With r²SCAN, we obtain for ordered W0.5Mo0.5N2 in Pmma a net moment of 0.00 μB/atom.